{"compound": "N at the Σ3 (111)[1-10] symmetric tilt grain boundary in fcc Ir", "system": "most stable interstitial site, one solute atom per 0.77 nm²", "method": "DFT-r2SCAN", "remark": "this method missed its lab check", "solute trapping energy relative to an interstitial site in bulk Ir, negative if trapped [eV]": -0.08}
{"compound": "N at the coincidence boundary between Ir (111) and TiN (001)", "system": "1.02 nm² of interface per solute atom, surface cell ratio 16:11, relative rotation 4.3°, residual TiN strain 3.6% / 0.3%", "method": "DFT-PBEsol", "remark": "not checked against measurements; an idealized interface, with no sites tried inside the TiN", "lowest segregation energy, referenced to an interstitial site in bulk Ir (negative values favour segregation) [eV]": -2.23}
{"compound": "B at the coincidence interface of Ir(111) with Al-terminated α-Al2O3(0001)", "system": "substituting on the most open Ir site, one solute atom per 0.77 nm², matched at 3:1 surface cells, rotated by 30°, Al2O3 strained by -1.1% and -1.1%", "method": "DFT-r2SCAN", "remark": "not checked against measurements; an idealized interface, with no sites tried inside the Al2O3; the cell's two interfaces act on each other across the thin layer; the solute relaxes over 1 Å off that site", "solute trapping energy relative to an interstitial site in bulk Ir, negative if trapped [eV]": -0.05}
{"compound": "H-doped Ir(111)/bcc Ta(110) coincidence interface", "system": "6:5 surface-cell matching with a 19.5° twist, tantalum strained in plane by 0.8% and -1.3%, one interstitial solute per 0.77 nm² at its most stable site", "method": "DFT-r2SCAN", "remark": "not checked against measurements; an idealized interface, with no sites tried inside the Ta", "solute trapping energy relative to an interstitial site in bulk Ir, negative if trapped [eV]": -1.36}